Calculated properties

tetragonal WIrCu in P4/nmm, no. 129 / rSCAN / N(E) within ~0.2 eV of EF: 0.649 states/eV per atom
KRhF6 in R-3 / DFT-LDA / net magnetization: 0.25 μ_B/atom
orthorhombic ordered CdBeS₁.₅Se₀.₅ in Amm2, no. 38 / PET-OMAD-S (machine-learned potential) / VRH shear modulus G: 30.00 GPa / Hill Young's modulus EH: 78.87 GPa / maximum zone-centre vibrational frequency of the computational cell: 534.0 1/cm / ν (Hill average): 0.315 / speed of sound (longitudinal, polycrystalline): 5.007 km s⁻¹ / vt (polycrystal): 2.604 km s⁻¹
monoclinic La₄AsPBr₄ in C2/m, no. 12 / r2SCAN+D3(BJ)-ATM / N(E) within ~0.2 eV of EF: 0.342 states/eV per atom
orthorhombic La₃SnO in Imm2, no. 44 / DFT-LDA (remark: doubtful: it includes the strain energy of another functional's geometry) / ΔHf: -1.54 eV per atom
Mg2C3 in Pnnm / HISS / calculated lowest direct bandgap: 3.878 eV
orthorhombic Hf₃BN₂ in Immm, no. 71 / optB88-vdW / calculated band gap Eg: 0.00 eV
rhombohedral Zr₃TaC₂N₂ in R3̄m, no. 166 / HSE / N(E) within ~0.2 eV of EF: 0.258 states/eV per atom / VRH shear modulus G: 191.1 GPa / Hill Young's modulus EH: 467.5 GPa / elastic stiffness c11: 525.2 GPa / elastic stiffness c12: 139.6 GPa / elastic stiffness c13: 175.3 GPa
cubic BNbO₄ in F4̄3m, no. 216 / r²SCAN / length of lattice vector a: 7.597 Å / mass density: 2.541 g/cc / average nearest-neighbor distance: 1.521 Å / shortest center-to-vertex distance in the O coordination polyhedron: 1.459 Å / maximum distance from O to its first-shell neighbors: 1.459 Å [expt.: BNbO4 (zircon type, I41/amd): density 5.27 g/cm³ (X-ray density)]
monoclinic ordered CaZn₂STe₀.₅Se₁.₅ in C2, no. 5 / GGA-PBEsol / calculated band gap Eg: 1.21 eV
cubic MgYAuAg in F4̄3m, no. 216 / mBEEF / V/N: 20.6 Å³ per atom
CaInSnH in P3m1 / HSE / V/N: 23.1 Å³ per atom
orthorhombic ZrVB₄ in Immm, no. 71 / GGA-PBEsol / room-temperature resistivity: 10.6 micro-ohm cm
tetragonal ordered Mg₀.₅Zn₀.₅SiSb₂ in I4̄, no. 82 / r²SCAN / electron effective mass: 0.17 m_e
rhombohedral ordered Mg₀.₂Cd₀.₄Hg₀.₄Te in R3m, no. 160, +1% biaxial strain in the (0001) plane / r²SCAN (remark: without LO-TO splitting) / highest phonon wavenumber at q = 0 (without LO–TO splitting): 254 1/cm
inverse spinel Mg₂SnO₄ in Imma, no. 74 / PET-OMat-S (machine-learned potential) / V/N: 12.0 Å³ per atom
ZnIn2HfO6 in R3 / r²SCAN / electron effective mass: 0.30 m_e
tetragonal Sr₃PbSe₄ in P4/mmm, no. 123 / TM / ΔHf: -1.75 eV per atom
pyrite-type RuS2 in Pa-3, at 9 GPa / GGA-PBEsol / VRH shear modulus G: 142.9 GPa / Hill Young's modulus EH: 357.6 GPa / elastic stiffness c11: 515.8 GPa / elastic stiffness c12: 102.1 GPa / elastic stiffness c44: 111.1 GPa
cubic RuCo₂Ga in Fm3̄m, no. 225 / HISS / N(E) within ~0.2 eV of EF: 0.353 states/eV per atom / spin polarization near the Fermi level: -30.87 % / VRH shear modulus G: 76.04 GPa / Hill Young's modulus EH: 193.3 GPa / elastic stiffness c11: 192.6 GPa / elastic stiffness c12: 114.7 GPa
SrPbMo2O8 in I-4 / r²SCAN / electron effective mass: 1.70 m_e
orthorhombic ordered AgNa₀.₅Li₀.₅ZnSe₂ in C222, no. 21, on the lattice of K2NaLiZn2Se4 / HSE / average nearest-neighbor distance: 2.489 Å / mean distance between the silver site and the 20 closest atoms: 4.037 Å
MoSSe in P21/m, on the lattice of SnSSe / DFT-LDA / N(E) within ~0.2 eV of EF: 1.247 states/eV per atom / largest local magnetic moment (spin contribution): 0.000 μB
trigonal BeZn₅S₃Te₃ in P3m1, no. 156 / PET-OMAD-S (machine-learned potential) / wavenumber of the lowest-lying optical phonon at the Brillouin zone centre (negative if imaginary): 23.57 1/cm / orientation-averaged phonon thermal conductivity at room temperature: 8.039 W/mK / lattice thermal conductivity perpendicular to the c axis at room temperature: 9.391 W/mK / κL along the c axis at room temperature: 5.334 W/mK / isotopically pure lattice thermal conductivity κ_pure at room temperature, averaged over x, y and z: 8.388 W/mK